Mg2GeO4 [Fd-3m] | revTPSS | ΔH_f -2.41 eV/atom
NaMg2InSe4 [Ama2] | BLYP (remark: doubtful: it includes the strain energy of another functional's geometry) | ΔH_f -1.13 eV/atom
SnAuAs [C2] | OFR2 (remark: doubtful: it includes the strain energy of another functional's geometry) | ΔH_f -0.09 eV/atom
BiBa5SbO2 [Cm] | r2SCAN meta-GGA | ΔH_f -1.91 eV/atom
Ti3Ir2NiInAl2 [Amm2] | r2SCAN+rVV10 | ΔH_f -0.76 eV/atom
V2Ga2O7 [C2/m] | r2SCAN+rVV10 | ΔH_f -2.36 eV/atom
HfTeSCl2 [Cm] | MACE-MPA-0 (machine-learned potential) (remark: doubtful: it includes the strain energy of another functional's geometry) | ΔH_f -1.27 eV/atom
SrHOI [C2/m] | DFT (PBEsol) | ΔH_f -1.98 eV/atom
PtMg2Sr [Cmcm] | vdW-DF-C09 (remark: doubtful: it includes the strain energy of another functional's geometry) | ΔH_f -0.62 eV/atom
W6Si3C2N [P2] | LAK (remark: doubtful: it includes the strain energy of another functional's geometry) | ΔH_f 0.16 eV/atom
CoFeCr6B4 [Amm2] | MACE-MPA-0 (machine-learned potential) | ΔH_f -0.31 eV/atom
PtIrW2 [P4/mmm] | DFT (PBEsol) | ΔH_f -0.27 eV/atom
Sn3HfS5Se3 [Pm] | SCAN+rVV10 (remark: doubtful: it includes the strain energy of another functional's geometry) | ΔH_f -0.72 eV/atom
ZrHfSSe3 [Cm], ultrathin sheet, 1L nanosheet | r2SCAN+rVV10 (remark: doubtful: it includes the strain energy of another functional's geometry) | ΔH_f -1.57 eV/atom
RuGeSi [P4/nmm] | PET-OMAD-S (machine-learned potential) | ΔH_f -0.36 eV/atom
HgAg2GeTe2S2 [C2] | r2SCAN meta-GGA | ΔH_f -0.19 eV/atom
Mg8In6AlCd [I4/mmm] | r2SCAN meta-GGA | ΔH_f -0.10 eV/atom
TiZrHf2Te8 [C2/m], ultrathin sheet, 1L nanosheet | HSE06+D3(BJ) (remark: doubtful: it includes the strain energy of another functional's geometry) | ΔH_f -0.74 eV/atom
NaZnHgGaO4 [I-4] | HSE06 hybrid DFT | ΔH_f -1.40 eV/atom
NiAg8 [I4/mmm] | r2SCAN meta-GGA | ΔH_f 0.10 eV/atom
YKFr2Br6 [Fm-3m] | DFT (PBEsol) | ΔH_f -1.97 eV/atom
Nb6TeS [Pm-3] | vdW-DF3-opt2 | ΔH_f -0.19 eV/atom
Bi2LiK2Cs3 [R-3m] | HSE06 hybrid DFT | ΔH_f -0.46 eV/atom
Cu3NiTi4 [Pmm2] | SevenNet-0 (machine-learned potential) | ΔH_f -0.21 eV/atom